Calculated properties

At the rigid-ion Morse (force field) level, Sc2GeSiO7 [Cm] shows a V/N of 12.1 A^3/atom. At the MACE-MPA-0 (machine-learned potential) level, cubic Li₂InPb [No. 225] (remark: without LO-TO splitting) shows a highest phonon wavenumber at q = 0 (without LO–TO splitting) of 252 cm-1. At the LDA level, orthorhombic TiNiSi₄ [No. 38] (under an applied pressure of 8 GPa) shows a density of states N(E) averaged over approximately E_F ± 0.2 eV of 0.559 states/eV per atom. At the r2SCAN level, trigonal palladium ditelluride [No. 164] ((0001) in-plane biaxial strain of +3.6%) shows a density of states N(E) averaged over approximately E_F ± 0.2 eV of 0.470 states/eV per atom, an avg. Fermi velocity v_F of 6.381 10⁵ m/s, a strain energy of 23.70 meV per atom and an average in-plane stress (tensile positive) of 4.108 GPa. According to MACE-MPA-0+D3(BJ) (machine-learned potential), Sr3ZrTi2O9 [Cmmm] has a lowest zone-centre optic mode frequency (negative when imaginary) of -199.3 cm-1. According to PET-OMat-S (machine-learned potential), orthorhombic VNiZn [No. 44] has a lowest zone-centre optic mode frequency (negative when imaginary) of 152.3 cm-1. According to GFN1-xTB (tight binding), rhombohedral Pb₃ZnTe₄ [No. 166] has a single-crystal elastic constant C44 of 33.95 GPa. According to LDA, trigonal CsLiS₂ [No. 156] has a harmonic mean of the directional hole effective masses of 1.994 m_e. At the SevenNet-0 (machine-learned potential) level, cubic KNaWCl₆ [No. 216] shows a V/N of 27.1 A^3/atom. At the PBE0@PBE level, K4SrSe2F2 [P4/mmm] (+2.4% uniaxial strain along [001]) shows a calculated band gap of 2.88 eV. At the PET-OMat-S (machine-learned potential) level, InAlN2 [Cm] (-2.25% uniaxial strain along [010], other dimensions held) shows a strain energy of 5.684 meV per atom and a uniaxial tensile stress (negative in compression) of -6.282 GPa. According to optB88-vdW, tetragonal Ba₃Ti₂SnO₉ [No. 123] (under an applied pressure of 8 GPa) (remark: doubtful) has a harmonic mean of the directional hole effective masses of 1.182 m_e.